Relaxed structures from a DFT study of these cases:
- an S vacancy with added 2 H near the interface of amorphous SiO2 on monolayer MoS2
- an S vacancy near the interface of amorphous SiO2 on monolayer MoS2

They can include metastable forms and reference structures, such as a clean host or a free molecule. Learned potentials proposed many of the starting structures, and made any amorphous part.

A periodic cell (H10Mo16O86S31Si41, charge -2), relaxed in r2SCAN+rVV10:
184
Lattice="12.6898 0 0 0 10.9897 0 0 0 22.2049" pbc="T T T"
H 2.051 2.764 0.287
S 5.452 2.682 1.498
S 3.793 10.836 1.508
S 2.197 2.667 1.64
S 8.558 2.679 1.575
S 11.686 2.707 1.564
S 0.558 5.441 1.56
S 3.793 5.398 1.554
S 6.962 5.421 1.574
S 10.115 5.434 1.595
S 2.196 8.128 1.602
S 5.367 8.133 1.581
S 8.542 8.167 1.601
S 11.703 8.169 1.606
S 0.61 10.867 1.556
S 6.963 10.904 1.577
S 10.137 10.916 1.594
Mo 3.874 1.72 2.959
Mo 0.58 1.733 3.063
Mo 6.965 1.766 3.114
Mo 10.129 1.773 3.131
Mo 2.141 4.526 3.076
Mo 5.382 4.474 3.107
Mo 8.533 4.509 3.142
Mo 11.695 4.531 3.137
Mo 0.596 7.234 3.148
Mo 3.781 7.199 3.132
Mo 6.952 7.239 3.143
Mo 2.205 9.981 3.117
Mo 5.355 9.98 3.111
Mo 8.54 10.002 3.143
Mo 11.734 10.003 3.148
Mo 10.118 7.255 3.162
H 1.733 2.921 4.027
S 3.756 -0.001 4.636
S 5.299 2.648 4.649
S 8.535 2.676 4.698
S 11.763 2.676 4.666
S 3.746 5.319 4.677
S 0.613 5.39 4.712
S 6.934 5.402 4.689
S 10.112 5.419 4.702
S 2.207 8.149 4.68
S 5.346 8.148 4.678
S 8.522 8.17 4.705
S 11.72 8.171 4.715
S 6.932 10.921 4.671
S 10.137 10.926 4.681
S 0.666 10.966 4.693
H 10.975 1.018 6.538
H 4.867 8.955 6.676
H 11.585 6.606 6.859
O 11.06 1.256 7.47
O 4.642 9.34 7.538
H 10.265 8.253 7.613
O 11.008 3.987 7.686
O 11.099 6.664 7.694
O 9.734 9.065 7.672
O 0.667 2.739 7.876
O 7.257 9.887 7.98
Si 11.723 2.585 8.053
Si 5.721 10.095 8.443
O 5.329 0.674 8.594
Si 10.906 5.323 8.587
Si 8.491 9.097 8.673
O 3.17 2.207 8.8
Si 1.615 2.394 9.149
O 8.023 7.614 9.149
O 9.435 5.391 9.263
Si 4.624 1.842 9.425
O 5.596 3.126 9.42
O 6.708 5.408 9.473
O 11.514 2.372 9.683
O 12.081 5.257 9.71
O 1.029 0.994 9.788
Si 8.105 6.156 9.787
O 5.662 9.475 9.947
O 8.858 9.866 10.055
Si 5.617 4.507 10.24
O 4.124 5.114 10.234
O 1.411 3.565 10.282
O 1.752 6.153 10.423
O 11.31 10.82 10.433
Si 12.237 1.152 10.457
Si 0.67 4.961 10.632
O 3.896 7.641 10.646
O 4.457 1.514 11.011
Si 3.252 6.225 11
Si 9.789 10.744 10.987
O 9.187 1.271 11.095
Si 4.648 8.976 11.068
O 3.51 10.098 11.346
O 8.171 6.105 11.417
O 5.945 4.375 11.837
O 12.534 1.539 12.014
O 10.631 6.016 11.979
Si 3.821 0.512 12.093
O 9.218 3.696 12.176
O 0.273 5.048 12.23
Si 8.689 2.172 12.339
Si 9.218 5.322 12.349
O 7.064 2.154 12.393
O 5.533 8.755 12.421
O 0.816 10.121 12.499
O 9.791 10.121 12.501
O 3.232 6.012 12.625
O 2.463 1.17 12.663
O 12.598 7.654 12.729
Si 0.928 0.714 12.874
Si 11.969 6.168 12.865
Si 6.147 3.321 13.03
O 4.881 0.146 13.276
Si 0.768 8.812 13.438
Si 5.86 9.871 13.554
O 7.39 10.354 13.553
O 9.157 1.367 13.69
O 4.747 2.81 13.677
O 2.286 8.262 13.673
Si 8.95 10.733 13.752
O 8.963 5.628 13.909
Si 2.873 6.782 13.999
O 6.963 3.941 14.3
O 0.547 0.915 14.425
O 11.509 6.017 14.421
O 1.704 6.037 14.872
O 4.23 6.893 14.894
O 0.133 9.312 14.862
O 5.562 9.206 14.989
Si 10.008 6.079 15.051
O 9.492 10.128 15.133
Si 4.156 2.871 15.188
O 2.897 3.849 15.186
O 9.445 7.522 15.513
Si 0.373 10.762 15.557
O 3.679 1.421 15.708
Si 6.861 3.715 15.902
Si 4.888 8.018 15.851
Si 1.905 4.848 15.961
O 5.284 3.467 16.201
Si 9.355 8.961 16.239
O 10.021 5.044 16.291
O 7.694 2.393 16.365
O 0.6 3.991 16.444
O 1.747 10.713 16.401
O 11.876 0.268 16.487
O 7.463 4.957 16.76
O 3.727 8.684 16.76
Si 2.772 0.856 16.922
O 6.031 7.451 16.871
O 7.945 9.208 17.031
O 10.617 8.994 17.225
O 2.57 5.452 17.314
O 9.701 1.159 17.537
Si 8.935 4.958 17.494
O 1.96 2.061 17.625
Si 11.255 0.885 17.837
Si 8.453 2.137 17.791
Si 0.708 3.085 17.815
Si 6.779 8.473 17.918
O 3.727 0.115 17.984
O 12.057 2.26 18.169
Si 3.938 9.502 18.151
O 9.04 3.565 18.302
O 9.245 6.197 18.447
O 5.544 9.385 18.503
O 0.089 8.596 18.663
Si 11.255 9.149 18.708
H 6.935 0.778 18.793
O 7.436 1.589 18.913
Si 2.22 5.295 18.912
O 1.108 4.095 19.013
O 11.347 10.756 19.01
O 7.536 7.912 19.218
O 2.809 8.946 19.155
O 1.607 6.65 19.489
H 4.068 4.189 19.607
Si 8.984 7.271 19.635
Si 1.391 8.246 19.599
O 10.206 8.362 19.667
O 3.552 4.982 19.761
O 8.875 6.478 21.009
O 0.95 8.754 21.044
H 1.47 8.571 21.849
H 8.842 6.94 21.86

A periodic cell (H10Mo16O86S31Si41, charge -2), relaxed in r2SCAN+rVV10:
184
Lattice="12.6898 0 0 0 10.9897 0 0 0 22.2049" pbc="T T T"
S 2.261 2.611 1.4
S 5.495 2.64 1.472
S 8.633 2.629 1.534
S 11.798 2.628 1.508
S 3.839 5.331 1.489
S 0.633 5.387 1.479
S 7.042 5.38 1.522
S 10.19 5.38 1.537
S 2.25 8.077 1.534
S 0.659 10.801 1.488
S 3.833 10.873 1.509
S 7.019 10.875 1.541
S 10.201 10.864 1.548
S 5.424 8.111 1.57
S 8.619 8.13 1.56
S 11.768 8.107 1.554
Mo 0.746 1.627 2.978
Mo 3.873 1.799 2.976
Mo 2.18 4.413 2.982
Mo 7.03 1.724 3.083
Mo 10.223 1.718 3.077
Mo 5.463 4.431 3.053
Mo 8.612 4.463 3.093
Mo 11.791 4.482 3.068
Mo 3.802 7.129 3.073
Mo 0.67 7.167 3.09
Mo 7.055 7.184 3.101
Mo 10.194 7.198 3.113
Mo 2.226 9.922 3.065
Mo 11.792 9.94 3.1
Mo 5.409 9.997 3.084
Mo 8.603 9.961 3.105
H 2.234 2.652 3.884
S 5.396 8.102 4.54
S 3.772 0.008 4.58
S 5.392 2.64 4.629
S 8.633 2.63 4.645
S 11.912 2.61 4.577
S 3.779 5.242 4.587
S 0.694 5.302 4.647
S 7.014 5.351 4.644
S 10.206 5.356 4.648
S 2.252 8.092 4.632
S 0.719 10.898 4.647
S 7.002 10.894 4.643
S 10.208 10.88 4.634
S 8.612 8.125 4.667
S 11.795 8.099 4.666
H 5.367 8.125 5.902
H 11.004 1.082 6.464
H 4.36 10.205 6.511
H 11.489 6.606 6.858
O 4.697 9.613 7.215
O 11.058 1.278 7.408
O 10.97 3.993 7.682
O 11.047 6.67 7.718
H 10.239 8.31 7.665
O 9.711 9.124 7.729
O 0.645 2.758 7.889
Si 11.698 2.596 8.041
O 7.228 9.933 8.017
Si 5.67 10.154 8.379
Si 10.851 5.319 8.598
O 5.334 0.707 8.747
Si 8.454 9.133 8.715
O 3.135 2.194 8.844
O 8.001 7.634 9.145
Si 1.572 2.383 9.169
O 9.374 5.386 9.267
Si 4.588 1.903 9.509
O 5.534 3.2 9.451
O 6.65 5.463 9.508
O 11.468 2.349 9.662
O 12.013 5.225 9.73
O 5.42 9.232 9.682
O 0.977 0.97 9.768
Si 8.066 6.183 9.802
O 8.775 9.882 10.118
O 1.35 3.533 10.318
Si 5.57 4.568 10.299
O 4.088 5.198 10.296
Si 12.187 1.13 10.442
O 11.244 10.809 10.42
O 1.671 6.116 10.457
Si 0.594 4.925 10.664
O 3.678 7.699 10.846
Si 4.56 9.006 11.005
Si 9.739 10.763 11.021
O 9.15 1.296 11.123
O 4.423 1.65 11.107
Si 3.143 6.223 11.095
O 3.527 10.226 11.261
O 8.136 6.143 11.429
O 5.909 4.413 11.89
O 12.486 1.51 11.997
O 10.588 6.058 11.988
Si 3.79 0.578 12.128
O 9.182 3.731 12.181
O 0.191 5.014 12.258
O 5.588 8.887 12.261
O 7.029 2.189 12.419
Si 8.655 2.207 12.364
Si 9.179 5.356 12.363
O 0.814 10.105 12.512
O 9.773 10.159 12.537
O 2.407 1.185 12.692
O 3.1 5.934 12.703
O 12.597 7.64 12.737
Si 0.877 0.703 12.881
Si 11.926 6.175 12.882
Si 6.113 3.348 13.081
O 4.823 0.157 13.31
Si 0.751 8.801 13.463
Si 5.849 9.9 13.503
O 7.363 10.427 13.549
O 9.135 1.413 13.716
O 4.713 2.844 13.734
O 2.263 8.242 13.716
Si 8.924 10.778 13.782
O 8.918 5.658 13.92
Si 2.814 6.752 14.071
O 6.95 3.94 14.35
O 0.457 0.909 14.419
O 11.464 6.043 14.433
O 4.21 6.848 14.901
O 5.57 9.122 14.878
O 0.098 9.308 14.873
O 1.661 6.063 15.002
Si 9.964 6.104 15.066
O 9.446 10.156 15.159
Si 4.127 2.908 15.253
O 2.858 3.874 15.262
O 9.402 7.545 15.527
Si 0.345 10.761 15.567
O 3.676 1.451 15.772
Si 4.885 8.002 15.816
Si 6.831 3.736 15.957
Si 1.881 4.861 16.076
O 5.253 3.524 16.249
O 9.991 5.051 16.289
Si 9.295 8.982 16.261
O 1.748 10.722 16.355
O 11.881 0.253 16.54
O 7.63 2.406 16.452
O 0.572 4.005 16.543
O 3.728 8.72 16.687
O 7.448 4.98 16.798
O 6.015 7.452 16.851
Si 2.745 0.854 16.954
O 7.884 9.224 17.037
O 10.548 9.011 17.255
O 2.558 5.438 17.437
O 9.696 1.176 17.511
Si 8.928 4.969 17.511
O 1.907 2.031 17.663
Si 8.455 2.136 17.837
Si 11.232 0.882 17.87
Si 0.68 3.071 17.898
Si 6.733 8.471 17.928
O 3.666 0.077 18.018
Si 3.893 9.464 18.127
O 12.02 2.255 18.229
O 9.033 3.581 18.328
O 9.262 6.209 18.453
O 5.47 9.312 18.535
O 0.023 8.584 18.657
Si 11.196 9.154 18.732
O 7.57 1.393 18.957
Si 2.169 5.279 19.026
O 11.293 10.756 19.047
O 1.076 4.063 19.108
O 2.752 8.843 19.079
O 7.505 7.886 19.209
H 6.942 1.863 19.508
O 1.475 6.618 19.574
Si 8.953 7.267 19.642
Si 1.322 8.228 19.589
O 10.162 8.368 19.706
O 3.537 4.936 19.805
H 3.566 4.982 20.768
O 8.832 6.451 21.003
O 0.928 8.829 21.015
H 1.461 8.648 21.808
H 8.827 6.911 21.855

A periodic cell (H10Mo16O86S31Si41, charge -2), relaxed in r2SCAN+rVV10:
184
Lattice="12.6898 0 0 0 10.9897 0 0 0 22.2049" pbc="T T T"
S 2.241 2.643 1.42
S 8.607 2.645 1.55
S 11.782 2.638 1.528
S 5.485 2.669 1.473
S 0.6 5.405 1.49
S 3.822 5.353 1.512
S 7.018 5.406 1.535
S 2.218 8.074 1.538
S 5.399 8.13 1.546
S 0.61 10.816 1.5
S 10.164 5.394 1.554
S 8.582 8.148 1.578
S 11.732 8.124 1.573
S 3.783 10.895 1.564
S 6.99 10.887 1.556
S 10.165 10.88 1.564
Mo 0.742 1.629 2.99
Mo 3.869 1.876 2.994
Mo 2.139 4.442 3.004
Mo 7.003 1.737 3.096
Mo 10.194 1.734 3.093
Mo 5.451 4.454 3.067
Mo 8.586 4.482 3.108
Mo 11.766 4.501 3.086
Mo 0.64 7.177 3.108
Mo 3.807 7.179 3.082
Mo 6.992 7.22 3.111
Mo 10.159 7.212 3.129
Mo 2.146 9.893 3.075
Mo 5.403 9.964 3.094
Mo 8.57 9.98 3.123
Mo 11.752 9.958 3.119
H 2.231 2.759 3.912
S 3.723 0.025 4.484
S 11.897 2.622 4.582
S 3.768 5.286 4.589
S 5.375 8.117 4.641
S 8.605 2.647 4.661
S 5.385 2.675 4.653
S 0.662 5.319 4.675
S 6.99 5.388 4.655
S 10.175 5.372 4.665
S 2.233 8.085 4.652
S 8.567 8.138 4.676
S 11.759 8.112 4.682
S 0.677 10.907 4.672
S 6.966 10.899 4.659
S 10.17 10.9 4.655
H 3.847 10.785 5.825
H 11.01 1.072 6.481
H 4.979 9 6.609
H 11.507 6.579 6.858
O 4.708 9.699 7.236
O 11.093 1.261 7.425
O 11.005 3.977 7.692
O 11.083 6.651 7.726
H 10.283 8.288 7.663
O 9.76 9.105 7.737
O 0.679 2.742 7.904
O 7.271 9.908 8.014
Si 11.731 2.58 8.053
Si 5.725 10.144 8.405
Si 10.883 5.303 8.608
Si 8.499 9.112 8.716
O 5.362 0.691 8.758
O 3.167 2.181 8.86
Si 1.605 2.375 9.187
O 8.044 7.617 9.154
O 9.406 5.365 9.278
Si 4.622 1.888 9.521
O 5.566 3.186 9.459
O 6.681 5.452 9.516
O 11.502 2.339 9.676
O 12.043 5.214 9.744
O 5.5 9.258 9.741
O 1.012 0.963 9.792
Si 8.099 6.165 9.81
O 8.813 9.87 10.117
O 1.384 3.529 10.332
Si 5.598 4.556 10.301
O 4.114 5.183 10.296
O 11.279 10.801 10.436
Si 12.22 1.123 10.46
O 1.701 6.114 10.465
Si 0.626 4.92 10.676
O 3.723 7.69 10.814
Si 4.598 8.995 11.028
Si 9.771 10.752 11.025
O 9.176 1.283 11.127
O 4.461 1.631 11.118
Si 3.178 6.221 11.09
O 3.556 10.208 11.281
O 8.168 6.127 11.438
O 5.93 4.402 11.893
O 12.515 1.505 12.017
O 10.62 6.047 12.004
Si 3.822 0.565 12.141
O 9.215 3.717 12.188
O 0.227 5.012 12.271
O 5.593 8.85 12.308
O 7.056 2.18 12.425
Si 8.682 2.195 12.369
Si 9.211 5.341 12.373
O 0.839 10.102 12.527
O 9.8 10.144 12.541
O 2.44 1.179 12.697
O 3.145 5.949 12.702
O 12.624 7.636 12.757
Si 0.911 0.699 12.896
Si 11.957 6.168 12.898
Si 6.134 3.337 13.083
O 4.852 0.142 13.326
Si 0.778 8.799 13.479
Si 5.875 9.885 13.526
O 7.39 10.411 13.549
O 9.162 1.398 13.719
O 4.735 2.826 13.735
O 2.292 8.245 13.728
Si 8.951 10.765 13.784
O 8.949 5.639 13.932
Si 2.847 6.755 14.074
O 6.964 3.939 14.35
O 0.51 0.906 14.438
O 11.492 6.033 14.449
O 4.238 6.852 14.914
O 5.612 9.126 14.915
O 0.126 9.309 14.89
O 1.69 6.058 14.995
Si 9.99 6.091 15.079
O 9.471 10.145 15.164
Si 4.149 2.891 15.254
O 2.902 3.884 15.27
O 9.422 7.534 15.532
Si 0.36 10.763 15.586
O 3.662 1.44 15.763
Si 4.914 7.999 15.834
Si 6.861 3.71 15.955
Si 1.908 4.86 16.076
O 5.288 3.471 16.255
O 10.017 5.048 16.309
Si 9.331 8.971 16.264
O 7.685 2.381 16.413
O 1.739 10.723 16.417
O 11.866 0.267 16.52
O 0.601 3.996 16.533
O 3.759 8.721 16.704
O 7.471 4.95 16.805
O 6.038 7.442 16.875
Si 2.755 0.861 16.973
O 7.922 9.219 17.049
O 10.592 8.996 17.249
O 2.568 5.448 17.438
Si 8.948 4.947 17.527
O 9.693 1.139 17.579
O 1.935 2.046 17.69
Si 8.453 2.128 17.837
Si 11.248 0.874 17.878
Si 0.694 3.077 17.899
Si 6.77 8.462 17.936
O 3.708 0.092 18.018
Si 3.93 9.479 18.136
O 12.037 2.251 18.221
O 9.07 3.553 18.326
O 9.265 6.187 18.475
O 5.524 9.353 18.522
O 0.07 8.562 18.65
Si 11.243 9.135 18.726
H 6.791 0.915 18.801
O 7.455 1.585 18.974
Si 2.192 5.276 19.03
O 11.352 10.737 19.041
O 1.07 4.084 19.103
O 2.798 8.859 19.097
O 7.536 7.894 19.226
O 1.537 6.626 19.601
Si 1.366 8.232 19.598
Si 8.982 7.26 19.655
O 10.201 8.354 19.695
O 3.559 4.894 19.787
H 3.605 4.909 20.75
O 8.864 6.469 21.029
O 0.952 8.849 21.011
H 1.464 8.665 21.817
H 8.838 6.94 21.875

A periodic cell (H10Mo16O86S31Si41, charge -1, net moment 1 μB), relaxed in r2SCAN+rVV10:
184
Lattice="12.6898 0 0 0 10.9897 0 0 0 22.2049" pbc="T T T"
S 2.409 2.759 1.337
S 11.911 2.744 1.421
S 5.648 2.772 1.404
S 0.81 5.496 1.425
S 4.014 5.491 1.425
S 0.792 10.939 1.423
S 3.965 0.026 1.489
S 7.171 0.006 1.47
S 8.77 2.746 1.473
S 7.204 5.513 1.461
S 10.356 5.495 1.478
S 2.402 8.21 1.48
S 5.586 8.242 1.466
S 11.914 8.225 1.485
S 8.768 8.26 1.487
S 10.335 10.98 1.473
Mo 0.841 1.799 2.898
Mo 4.028 2.001 2.927
Mo 2.406 4.54 2.941
Mo 7.17 1.844 3.02
Mo 10.358 1.83 3.018
Mo 5.621 4.574 2.989
Mo 8.772 4.581 3.028
Mo 11.948 4.561 3.003
Mo 0.821 7.292 3.027
Mo 3.994 7.301 3.013
Mo 7.183 7.334 3.028
Mo 10.343 7.323 3.041
Mo 2.335 10.044 3.007
Mo 5.593 10.075 3.01
Mo 8.75 10.08 3.037
Mo 11.923 10.066 3.028
H 2.31 2.659 3.841
S 3.942 0.133 4.414
S 12.025 2.729 4.526
S 3.98 5.415 4.54
S 7.152 0.014 4.582
S 10.339 0 4.571
S 0.824 0.053 4.566
S 8.772 2.747 4.584
S 5.554 2.797 4.58
S 0.865 5.415 4.563
S 7.178 5.497 4.57
S 10.372 5.475 4.577
S 2.406 8.215 4.575
S 5.569 8.231 4.561
S 8.755 8.245 4.598
S 11.937 8.226 4.597
H 4.116 10.953 5.765
H 5.044 9.112 6.537
H 11.175 6.447 6.792
O 11.09 1.345 7.144
O 4.78 9.851 7.115
H 10.884 0.458 7.454
O 10.965 3.922 7.69
O 11 6.589 7.734
H 10.302 8.384 7.755
O 0.638 2.684 7.926
O 9.78 9.197 7.864
Si 11.691 2.524 8.047
O 7.26 9.902 8.102
Si 5.695 10.147 8.419
Si 10.816 5.236 8.626
Si 8.476 9.091 8.808
O 5.344 0.669 8.859
O 3.116 2.122 8.906
O 8.065 7.562 9.127
Si 1.551 2.317 9.221
O 9.335 5.265 9.29
O 5.493 3.186 9.481
O 6.617 5.446 9.528
Si 4.574 1.875 9.587
O 11.416 2.227 9.646
O 5.328 9.135 9.621
O 0.947 0.899 9.803
O 11.975 5.153 9.756
Si 8.056 6.116 9.817
O 8.749 9.788 10.244
Si 5.538 4.556 10.331
O 4.066 5.206 10.317
O 1.303 3.467 10.36
Si 12.161 1.057 10.484
O 1.631 6.057 10.468
O 11.213 10.735 10.453
Si 0.558 4.87 10.698
O 3.583 7.697 10.89
Si 4.511 8.978 10.989
Si 3.094 6.201 11.122
Si 9.727 10.699 11.112
O 9.135 1.231 11.179
O 4.414 1.654 11.186
O 3.526 10.236 11.239
O 8.12 6.097 11.44
O 5.87 4.382 11.919
O 12.453 1.456 12.031
O 10.565 6.019 12.009
Si 3.773 0.549 12.171
O 9.165 3.683 12.198
O 5.58 8.867 12.211
O 0.159 4.97 12.289
O 7 2.157 12.433
Si 8.626 2.167 12.403
Si 9.159 5.308 12.382
O 0.792 10.063 12.548
O 9.8 10.128 12.634
O 2.38 1.145 12.72
O 3.053 5.898 12.725
O 12.575 7.6 12.766
Si 0.854 0.658 12.922
Si 11.898 6.138 12.911
Si 6.073 3.305 13.103
O 4.786 0.078 13.352
Si 0.723 8.761 13.503
Si 5.842 9.836 13.488
O 7.346 10.394 13.522
O 9.095 1.385 13.766
O 4.678 2.787 13.761
O 2.232 8.202 13.762
Si 8.892 10.751 13.84
O 8.885 5.61 13.936
Si 2.772 6.704 14.102
O 6.91 3.894 14.372
O 0.443 0.869 14.46
O 11.427 6.011 14.459
O 5.621 9.001 14.84
O 4.169 6.787 14.932
O 0.062 9.274 14.909
O 1.613 6.011 15.022
Si 9.925 6.063 15.084
O 9.355 10.131 15.236
Si 4.09 2.851 15.281
O 2.847 3.85 15.305
O 9.349 7.504 15.536
Si 0.29 10.727 15.61
O 3.594 1.4 15.782
Si 4.879 7.946 15.809
Si 6.805 3.664 15.977
Si 1.839 4.817 16.105
O 5.235 3.419 16.281
O 9.957 5.011 16.306
Si 9.254 8.922 16.302
O 7.638 2.343 16.446
O 11.787 0.225 16.538
O 1.663 10.693 16.452
O 0.538 3.943 16.565
O 3.746 8.742 16.645
O 7.412 4.911 16.822
O 5.969 7.386 16.886
Si 2.693 0.823 16.998
O 7.864 9.14 17.127
O 10.53 8.939 17.268
Si 8.895 4.916 17.526
O 2.487 5.422 17.467
O 9.631 1.099 17.64
O 1.89 2.01 17.729
Si 11.189 0.821 17.91
Si 8.402 2.105 17.874
Si 0.637 3.027 17.932
O 3.651 0.049 18.039
Si 6.69 8.38 17.975
Si 3.876 9.435 18.11
O 11.989 2.189 18.261
O 9.026 3.534 18.348
O 9.212 6.171 18.457
O 5.451 9.281 18.553
O 12.678 8.475 18.678
Si 11.171 9.072 18.746
H 6.727 0.927 18.843
O 7.395 1.592 19.02
O 2.734 8.773 19.03
O 1.005 4.04 19.138
Si 2.124 5.232 19.056
O 11.298 10.671 19.065
O 7.425 7.782 19.279
Si 1.314 8.18 19.587
O 1.48 6.574 19.663
Si 8.908 7.207 19.667
O 10.121 8.299 19.718
O 3.501 4.844 19.799
H 3.543 4.857 20.761
O 0.957 8.861 20.993
O 8.886 6.492 21.094
H 8.088 6.117 21.485
H 1.557 8.756 21.746

A periodic cell (H10Mo16O86S31Si41, charge -1, net moment 1 μB), relaxed in r2SCAN+rVV10:
184
Lattice="12.6898 0 0 0 10.9897 0 0 0 22.2049" pbc="T T T"
S 3.896 0.041 1.436
S 2.297 2.82 1.365
S 0.673 5.593 1.45
S 0.718 0.057 1.462
S 7.072 0.081 1.496
S 10.242 0.076 1.512
S 5.498 2.834 1.452
S 8.66 2.829 1.496
S 11.81 2.84 1.46
S 3.878 5.551 1.455
S 7.07 5.573 1.5
S 10.23 5.585 1.51
S 2.296 8.291 1.509
S 5.478 8.303 1.531
S 8.657 8.334 1.518
S 11.81 8.319 1.512
Mo 3.866 1.883 2.922
Mo 2.235 4.628 2.949
Mo 0.754 1.927 2.967
Mo 7.06 1.916 3.039
Mo 10.252 1.922 3.046
Mo 5.463 4.644 3.026
Mo 11.823 4.673 3.039
Mo 3.848 7.349 3.044
Mo 2.319 10.145 3.027
Mo 5.462 10.186 3.04
Mo 8.649 4.655 3.06
Mo 0.704 7.382 3.055
Mo 7.099 7.386 3.07
Mo 10.233 7.411 3.075
Mo 8.644 10.154 3.071
Mo 11.843 10.155 3.055
H 2.34 2.891 3.864
S 5.449 8.313 4.516
S 0.769 0.139 4.582
S 7.047 0.102 4.607
S 10.254 0.086 4.593
S 3.837 0.163 4.573
S 5.393 2.806 4.553
S 8.654 2.824 4.61
S 11.907 2.833 4.574
S 0.73 5.509 4.608
S 3.811 5.472 4.563
S 7.045 5.541 4.607
S 10.24 5.564 4.613
S 2.29 8.311 4.596
S 8.656 8.324 4.635
S 11.834 8.32 4.626
H 5.345 8.522 5.883
H 11.008 1.08 6.461
H 4.351 10.278 6.562
H 11.638 6.557 6.993
O 4.769 9.61 7.139
O 11.101 1.253 7.405
O 10.979 3.952 7.713
H 10.252 8.239 7.71
O 9.702 9.042 7.735
O 11.074 6.62 7.774
O 0.66 2.731 7.937
O 7.244 9.877 8.039
Si 11.714 2.559 8.085
Si 5.688 10.106 8.39
O 5.321 0.648 8.748
Si 10.855 5.264 8.653
Si 8.462 9.063 8.746
O 3.137 2.137 8.884
Si 1.577 2.331 9.221
O 7.986 7.573 9.17
O 9.369 5.341 9.287
Si 4.593 1.841 9.542
O 5.54 3.135 9.472
O 6.646 5.399 9.535
O 5.372 9.147 9.639
O 11.467 2.287 9.693
O 0.975 0.91 9.79
O 12.009 5.144 9.784
Si 8.056 6.123 9.836
O 8.789 9.806 10.144
Si 5.566 4.502 10.326
O 4.081 5.127 10.309
O 1.35 3.464 10.381
O 11.246 10.746 10.437
Si 12.188 1.066 10.475
O 1.663 6.047 10.487
Si 0.592 4.857 10.723
O 3.67 7.627 10.856
Si 4.55 8.936 10.994
Si 9.747 10.697 11.05
O 9.143 1.223 11.143
O 4.449 1.569 11.134
Si 3.14 6.152 11.116
O 3.527 10.161 11.257
O 8.132 6.079 11.459
O 5.894 4.342 11.915
O 12.487 1.439 12.031
O 10.582 5.988 12.025
Si 3.793 0.499 12.147
O 9.174 3.661 12.189
O 5.611 8.829 12.22
O 0.189 4.955 12.312
O 7.021 2.121 12.44
Si 8.646 2.139 12.384
Si 9.173 5.282 12.391
O 0.814 10.039 12.541
O 9.79 10.094 12.565
O 2.411 1.119 12.694
O 3.103 5.864 12.722
O 12.581 7.58 12.775
Si 0.886 0.635 12.911
Si 11.914 6.116 12.928
Si 6.095 3.271 13.104
O 4.81 0.054 13.334
Si 0.746 8.737 13.495
Si 5.864 9.814 13.487
O 7.366 10.368 13.528
O 9.134 1.348 13.735
O 2.257 8.171 13.737
O 4.695 2.755 13.752
Si 8.922 10.714 13.797
O 8.905 5.565 13.95
Si 2.799 6.677 14.09
O 6.923 3.869 14.373
O 0.496 0.845 14.455
O 11.443 5.987 14.476
O 5.624 8.994 14.846
O 4.187 6.768 14.934
O 0.1 9.25 14.907
O 1.633 5.987 15.004
Si 9.939 6.029 15.098
O 9.409 10.085 15.184
Si 4.104 2.822 15.27
O 2.865 3.826 15.292
O 9.353 7.467 15.545
Si 0.319 10.705 15.602
O 3.601 1.374 15.773
Si 4.891 7.931 15.81
Si 6.817 3.634 15.976
Si 1.855 4.793 16.086
O 5.246 3.387 16.277
O 9.972 4.986 16.328
Si 9.277 8.904 16.275
O 7.648 2.309 16.437
O 11.802 0.207 16.512
O 0.553 3.921 16.546
O 1.675 10.672 16.473
O 3.756 8.717 16.653
O 7.423 4.876 16.831
O 5.992 7.376 16.879
Si 2.708 0.808 16.999
O 7.882 9.148 17.089
O 10.546 8.919 17.25
Si 8.903 4.876 17.542
O 2.5 5.401 17.451
O 9.647 1.064 17.624
O 1.909 2.001 17.727
Si 11.208 0.796 17.888
Si 8.411 2.061 17.862
Si 0.648 3.011 17.916
Si 6.717 8.386 17.949
O 3.672 0.039 18.038
Si 3.897 9.425 18.11
O 12.002 2.168 18.241
O 9.03 3.486 18.351
O 9.215 6.114 18.499
O 5.478 9.281 18.537
O 0.019 8.454 18.644
Si 11.201 9.049 18.722
H 6.709 0.896 18.798
O 7.405 1.525 19
Si 2.135 5.212 19.038
O 2.76 8.769 19.044
O 11.327 10.647 19.043
O 1.004 4.031 19.12
O 7.463 7.796 19.249
Si 1.333 8.166 19.573
O 1.509 6.561 19.651
Si 8.928 7.202 19.665
O 10.161 8.268 19.701
O 3.508 4.808 19.782
H 3.541 4.814 20.744
O 0.939 8.84 20.974
O 8.863 6.549 21.123
H 8.056 6.156 21.471
H 1.524 8.749 21.741
